Simulation summary

Bi2Pt4Ti3Sb2 (I-42m) by r²SCAN -> electron density of states mass 0.59 m_e, effective density of conduction states at 300 K 1.1e+19 per cm³, distance to the next conduction band 0.04 eV, hole mass 0.62 m_e, hole density of states mass 1.9 m_e, effective density of valence states at 300 K 6.4e+19 per cm³
Sc3TeCl7 (P3m1) by r2SCAN+rVV10 -> electron density of states mass 7.6 m_e, effective density of conduction states at 300 K 5.2e+20 per cm³, distance to the next conduction band 0.00 eV, hole mass 3.1 m_e, hole density of states mass 4.7 m_e, effective density of valence states at 300 K 2.6e+20 per cm³
MnHgTl2Cl6 (C2/m) by r2SCAN+U+rVV10 -> electron density of states mass 0.61 m_e, effective density of conduction states at 300 K 1.2e+19 per cm³, distance to the next conduction band of its spin 0.81 eV, hole mass 0.73 m_e, hole density of states mass 1.6 m_e, effective density of valence states at 300 K 5.2e+19 per cm³
PuLi12N6 (R-3) by r²SCAN -> electron density of states mass 13 m_e, effective density of conduction states at 300 K 1.2e+21 per cm³, distance to the next conduction band of its spin 0.00 eV, hole mass 36 m_e, hole density of states mass 15 m_e, effective density of valence states at 300 K 1.5e+21 per cm³